Calculated properties

We ran r2SCAN on HSE06 geometries on interstitial Ta (Ta_i) in beta-trisilicon tetranitride (charge +1, spin 1, about S6 symmetry, nucleus: N with 3 Si at 1.76 to 1.77 Å and 1 Ta at 2.41 Å, 2.41 Å from the atom with the most spin, mean of 6 alike) (remark: in a test radical the isotropic part was over 25% off the all-electron value) and found that its isotropic ¹⁴N hfcc is 0.09 MHz and its dipolar hyperfine coupling T of ¹⁴N (A∥ = A_iso + 2T) is -0.12 MHz.
When C on N's site next to interstitial H in wurtzite AlN (P63mc) (charge +1, spin 1/2, about Cs symmetry, nucleus: N with 4 Al at 1.85 to 1.92 Å, 3.09 Å from the atom with the most spin, mean of 2 alike) is calculated with DFT-HSE06, the isotropic ¹⁴N hfcc is 3.41 MHz, the dipolar hyperfine coupling T of ¹⁴N (A∥ = A_iso + 2T) is 2.52 MHz, the quadrupolar coupling constant C_Q for nitrogen-14 is 0.26 MHz, the EFG asymmetry parameter η is 0.75, the Voronoi atomic spin population ρ is 0.044 electrons and the PAW-sphere s spin population of the atom is 0.002 electrons.